DFT results

Q: What does HSE03 give for orthorhombic TaTiZn4 (Pmmm) (on the lattice of ZrTiZn4)?
A: The calculated band gap is 0.00 eV.

Task: estimate the DD-RSH-CAM result for orthorhombic Ga3Al3P4Bi2 (Pmm2).
Answer: calculated band gap 0.79 eV

Q: What does optB88-vdW give for Sc3Ga2Al2N7 (R-3m)?
A: The calculated band gap is 0.52 eV.

Q: What does vdW-DF3-opt2 give for rhombohedral AgBr3 (R-3m)?
A: The calculated band gap is 0.00 eV.

Task: estimate the HSE12s result for orthorhombic Pd2InHf (Cmmm).
Answer: calculated band gap 0.00 eV
Experimentally, Pd2InHf (Heusler, Fm-3m) has a band gap of 0 eV (a metal, no gap).

Q: What does r²SCAN+rVV10 give for monoclinic Hf2SnPtSe8 (P2/m) (-2.4% uniaxial strain along [100])?
A: The calculated band gap is 0.00 eV.

Task: estimate the hybrid DFT (HSE06) result for half-Heusler TiCoAs (F-43m) (at 4 GPa).
Answer: calculated band gap 1.80 eV

Task: estimate the DFT (r2SCAN) result for trigonal Sn6SiC (P3m1) (+0.75% biaxial strain in the (0001) plane).
Answer: calculated band gap 0.00 eV